{"formula": "ordered InP0.25As0.5Sb0.25", "sg": "R3m", "case": "neutral Va_As defect (site 2 of 2), 32-atom supercell", "xc": "GGA-PBE", "mean outward shift of the defect site's first shell of neighbours [Å]": -0.221, "largest shift of a host atom [Å]": 0.463}
{"formula": "WFeCo2Sb2", "sg": "Pmma", "case": "neutral Co vacancy (next to 2 Fe, 5 Sb and 4 W), 24-atom cell", "xc": "GGA-PBEsol", "mean outward shift of the defect site's first shell of neighbours [Å]": -0.015, "largest shift of a host atom [Å]": 0.222}
{"formula": "In2Ga2AlAs5", "sg": "R3m", "case": "neutral As-on-Ga antisite (site 2 of 2), 40-atom cell", "xc": "GGA-PBE", "mean outward shift of the defect site's first shell of neighbours [Å]": 0.087, "largest shift of a host atom [Å]": 0.116}
{"formula": "KZn4As3", "sg": "P4/mmm", "case": "neutral Zn_As defect (8-fold site), 32-atom supercell", "xc": "r²SCAN", "mean outward shift of the defect site's first shell of neighbours [Å]": -0.124, "largest shift of a host atom [Å]": 0.144}
{"formula": "NbWSSe3", "sg": "P3m1", "case": "neutral Va_W defect, 24-atom supercell", "xc": "PBE+D3(BJ)", "mean outward shift of the defect site's first shell of neighbours [Å]": 0.021, "largest shift of a host atom [Å]": 0.116}
{"formula": "aluminum arsenide (AlAs)", "sg": "I-4m2", "case": "neutral Va_As defect, biaxially strained by -1% in the (001) plane, cell of 32 atoms", "xc": "GGA-PBEsol", "mean outward shift of the defect site's first shell of neighbours [Å]": -0.318, "largest shift of a host atom [Å]": 0.419}
{"formula": "ordered Hf0.5Zr0.5S2", "sg": "P-3m1", "case": "neutral Va_S defect (next to 3 Hf), 24-atom supercell", "xc": "PBE+D3(BJ)", "mean outward shift of the defect site's first shell of neighbours [Å]": 0.062, "largest shift of a host atom [Å]": 0.063}
{"formula": "Li6SbBi", "sg": "R-3m", "case": "neutral Va_Sb defect, biaxially strained by -0.5% in the (0001) plane ({111} in cubic notation), cell of 32 atoms", "xc": "GGA-PBEsol", "mean outward shift of the defect site's first shell of neighbours [Å]": -0.070, "largest shift of a host atom [Å]": 0.173}
{"formula": "ordered Hg0.25Zn0.75S", "sg": "P3m1", "case": "neutral Va_S defect (site 6 of 8), 48-atom supercell", "xc": "GGA-PBEsol", "mean outward shift of the defect site's first shell of neighbours [Å]": -0.205, "largest shift of a host atom [Å]": 0.624}
{"formula": "pyrochlore cadmium pyrotantalate", "case": "neutral Va_Ta defect, 44-atom supercell", "xc": "GGA-PBEsol", "mean outward shift of the defect site's first shell of neighbours [Å]": 0.411, "largest shift of a host atom [Å]": 0.792}
{"formula": "NbWS4", "sg": "R3m", "case": "neutral Va_S defect (site 1 of 4), 24-atom supercell", "xc": "PBE+D3(BJ)", "mean outward shift of the defect site's first shell of neighbours [Å]": -0.032, "largest shift of a host atom [Å]": 0.037}
{"formula": "LiCdGa2", "sg": "P2/m", "case": "neutral Ga_Cd defect (site 2 of 2), 24-atom supercell", "xc": "GGA-PBEsol", "mean outward shift of the defect site's first shell of neighbours [Å]": -0.028, "largest shift of a host atom [Å]": 0.063}
{"formula": "Sn3GeO8", "sg": "Immm", "case": "neutral O vacancy (site 2 of 3), 24-atom cell", "xc": "LDA", "mean outward shift of the defect site's first shell of neighbours [Å]": -0.154, "largest shift of a host atom [Å]": 0.544}
{"formula": "ZrSeTe", "sg": "P3m1", "case": "neutral Se vacancy, 27-atom cell", "xc": "r²SCAN+D3(BJ)", "mean outward shift of the defect site's first shell of neighbours [Å]": 0.353, "largest shift of a host atom [Å]": 0.354}
{"formula": "ordered W0.5Mo0.5Se2", "sg": "P-6m2", "case": "neutral Mo_Se defect (next to 3 W), 24-atom supercell", "xc": "rev-vdW-DF2", "mean outward shift of the defect site's first shell of neighbours [Å]": -0.095, "largest shift of a host atom [Å]": 0.095}
{"formula": "YGa3", "sg": "P63/mmc", "case": "neutral Ga vacancy, 24-atom cell", "xc": "GGA-PBEsol", "mean outward shift of the defect site's first shell of neighbours [Å]": -0.028, "largest shift of a host atom [Å]": 0.094}
{"formula": "WTiS2Te2", "sg": "P-6m2", "case": "neutral W_Ti defect, 24-atom supercell", "xc": "PBE+D3(BJ)", "mean outward shift of the defect site's first shell of neighbours [Å]": -0.023, "largest shift of a host atom [Å]": 0.031}
{"formula": "spinel iron chromite", "case": "neutral Va_Cr defect, 28-atom supercell", "xc": "GGA-PBEsol", "mean outward shift of the defect site's first shell of neighbours [Å]": 0.193, "largest shift of a host atom [Å]": 0.245}
{"formula": "MgCd2S2Se", "sg": "Cm", "case": "neutral Va_Mg defect, 24-atom supercell, -2.4% in-plane biaxial strain, (11-20)-oriented in the ordered crystal's frame", "xc": "GGA-PBEsol", "mean outward shift of the defect site's first shell of neighbours [Å]": -0.045, "largest shift of a host atom [Å]": 0.250}
{"formula": "TiSn3S4Se4", "sg": "C2/m", "case": "neutral Va_S defect (next to 2 Sn and 1 Ti), 24-atom supercell", "xc": "GGA-PBEsol", "mean outward shift of the defect site's first shell of neighbours [Å]": 0.213, "largest shift of a host atom [Å]": 0.533}
{"formula": "Ge6Si5C", "sg": "P3m1", "case": "neutral Ge vacancy (site 2 of 6), 36-atom cell", "xc": "GGA-PBEsol", "mean outward shift of the defect site's first shell of neighbours [Å]": -0.442, "largest shift of a host atom [Å]": 0.500}
{"formula": "3R-gallium selenide", "case": "neutral Va_Se defect (site 1 of 2), biaxially strained by -1.5% in the (0001) plane, cell of 28 atoms", "xc": "PBE+D3(BJ)", "mean outward shift of the defect site's first shell of neighbours [Å]": -0.332, "largest shift of a host atom [Å]": 0.393}
{"formula": "MoCrS2Se2", "sg": "P3m1", "case": "neutral Se_S defect (next to 3 Cr), 24-atom supercell", "xc": "rev-vdW-DF2", "mean outward shift of the defect site's first shell of neighbours [Å]": 0.042, "largest shift of a host atom [Å]": 0.043}
{"formula": "L12 Cu3Ag", "sg": "Pm-3m", "case": "neutral Ag vacancy, 32-atom cell", "xc": "r²SCAN", "mean outward shift of the defect site's first shell of neighbours [Å]": -0.076, "largest shift of a host atom [Å]": 0.076}